Calculated properties

Crystal & Method & Calculated electronic band gap [eV] \\
\hline
anti-K2NiF4-type Sr4Sb2O & HSE06@PBE & 1.67 \\